First-principles data

zinc-blende BeSe (F-43m) | r²SCAN+D3 | ΔHf -0.93 eV atom⁻¹